When a (110)-oriented B2 CoFe surface (6.0 Å film) is calculated with DFT-r2SCAN, the electron work function is 4.8 eV.
We ran DFT-r2SCAN on the (100) surface of MgMnGe [P4/nmm] (9.7 Å film) (remark: doubtful) and found that its electron work function is 4.1 eV.
We ran DFT-PBEsol on a (100)-oriented ordered W0.5Mo0.5Si2 surface [C2/m, #12] (15.6 Å film) and found that its electron work function is 4.5 eV.
We ran DFT-PBE on a (100)-oriented Ba2TiMnSb4 surface [I-4m2, #119] (4.4 Å film) and found that its electron work function is 4.0 eV.
We ran DFT-PBEsol on a (110)-oriented MgHg2 surface [I4/mmm, #139] (11.1 Å film) and found that its electron work function is 3.4 eV.
When a (11-20)-oriented HfTiTaN3 surface [P3m1, #156] (6.1 Å film) is calculated with DFT (LDA), the electron work function is 3.7 eV.
When a sheet of TiPtSeS2Te is calculated with DFT-r2SCAN (remark: doubtful), the electron work function is 4.6 eV.
When a (111)-oriented alpha′-Ag3In surface (7.3 Å film) is calculated with PBE+D3(BJ), the electron work function is 4.3 eV.